According to DFT-r2SCAN, the neutral V_Mg defect in half-Heusler MgPtSb has a change of the net moment by a vacancy of 0.00 μB. According to DFT-r2SCAN, a Ce₃Ni₆Si₂(110) slab [Im3̄m] has an adsorption energy of H by r2SCAN of -0.98 eV, an adsorption energy of S by r2SCAN of -3.20 eV and an adsorption energy of H less that of S by r2SCAN of 2.23 eV. At the r2SCAN+rVV10 level, PbTi3O7 [P21/m] shows a binding energy of a hydrogen-like acceptor of 41.0 meV, an orbital radius of a hydrogen-like acceptor of 3.9 Å and a static permittivity that screens a point charge of 44.8. At the DFT-r2SCAN level, Co₄Ni₃ [I4/mmm] shows a largest atomic moment of 2.00 μB, a magnetisation of 1.49 T, a size of the spin polarisation at Fermi level of 61 % and a lead of parallel spins over the best other order of 50 meV per magnetic atom. According to r2SCAN+D4, rhombohedral antimony(III) telluride has a formation energy of -0.13 eV/atom. In experiments on it, the formation enthalpy is -56.5 kJ/mol (rhombohedral, 298 K). At the r2SCAN+rVV10 level, OsPdSb6 [C2/m] shows a volume of 25.5 Å³/atom. At the DFT-r2SCAN level, LiNbO3-type zinc metastannate shows an electronic permittivity by r2SCAN of 4.30. According to DFT-r2SCAN, BaTi₄O₆ [P4/mmm] has a density of 5.33 g/cm³, an energy above competing phases of 61 meV/atom, a cohesive energy of 6.46 eV/atom and a states at Fermi level of 0.31 per eV per atom. At the DFT-r2SCAN level, a ZrMoN₂(101̄2) slab [P6₃/mmc] shows a surface energy of 1.50 J/m2. According to DFT-r2SCAN, GdNi₂Hg [Pmma] (remark: the magnetic order is undecided) has a largest atomic moment of 7.04 μB, a magnetisation of 0.00 T, a size of the spin polarisation at Fermi level of 0.00 % and a lead of parallel spins over the best other order of -1 meV per magnetic atom. At the HSE06+D3 level, Li2TiBr6 [R-3] shows a formation energy of -1.47 eV/atom. At the r2SCAN, against HSE06's band edges level, K on Ba's site in Ba3Te2O9 [P63/mmc] shows a defect's donor level, below the conduction-band bottom of 3.79 eV, a defect's acceptor level, above the valence-band top of 0.88 eV, a defect's deepest level, from the nearer band edge of 0.88 eV, a peak of the defect's emission of 2.38 eV and a defect's classical barrier to capture of 1.16 eV. At the r2SCANh level, η-carbide-type Mo₃Co₃N shows a magnetic moment of 0.94 μB/atom. According to DFT-r2SCAN, Li₃TcN₃ [P2₁/c] has a magnetic moment of 0.00 μB/atom. At the DFT-r2SCAN level, a Ba₂Ge₅Si₃O₁₈(101̄2) slab [P6̄] shows a surface energy of 1.18 J/m2. At the DFT-r2SCAN level, Lu₇Y₈WO₂₀(O₂)₆ [P1] (remark: the magnetic order is undecided) shows a magnetic moment of 0.02 μB/atom. According to DFT-HSE06, spinel cadmium indium sulfide has a calculated least direct gap of 2.43 eV. In the lab, CdIn2S4 (Fd-3m) shows a smallest direct gap of 2.62 eV (300 K, absorption). According to DFT-r2SCAN, a gamma-brass Au₅Cd₈(110) slab has a surface energy of 0.74 J/m2. According to r2SCAN+rVV10, Na₂Sn(OH)₆ (sodium hexahydroxostannate) [P3̄] has a density of 3.23 g/cm³, an energy above competing phases of -28 meV/atom and a cohesive energy of 3.92 eV/atom. When Na2Sn(OH)6 (hexagonal, R-3) is measured, the density is 3 g/cm³ (single crystal). According to DFT-PBEsol, Sc₃MgRu₂ [P4/mmm] has a density of 5.43 g/cm³, an energy above competing phases of -7 meV/atom and a states at Fermi level of 0.62 per eV per atom. According to DFT-r2SCAN, Sc3In2Ga [P4/mmm] has an elongation of the equilibrium shape of 1.18, a flatness of the equilibrium shape of 1, a mean surface energy of the equilibrium shape of 1.135 J/m², a formation energy of a 5 nm particle of -0.384 eV per atom and a sphericity of the equilibrium shape of 0.91. According to DFT-HSE06, Pb₃(PO₄)₂ (lead(II) phosphate) [C2/c] has a calculated least direct gap of 5.10 eV, a calculated band gap with spin-orbit coupling of 4.60 eV, a density of 6.65 g/cm³ and an energy above competing phases of 12 meV/atom. In experiments on it, the density is 7.45 g/cm³. According to DFT-r2SCAN, Sc₅BSe₄ [C2/m] has a magnetic moment of 0.00 μB/atom. According to DFT-r2SCAN, Rb₂Zn₃S₄ [Ibam] has a shear modulus of 17 GPa and a Young's modulus of 44 GPa.